First-principles data

KBiF₄ (P2₁) / PBE0 / formation energy: -2.6 eV/atom
Ba2CrRuO6 (R3m) / DFT (r2SCAN) / formation energy: -2.4 eV/atom
UO2(OH)2·H2O (Cm) / r2SCAN+rVV10 / formation energy: -1.9 eV/atom; vs experimental value: UO3(H2O)2 (phase not stated): formation enthalpy = -446.2 kcal/mol (298 K)
NaRuWO$_6$ (R3) / r2SCAN+rVV10 / formation energy: -1.8 eV/atom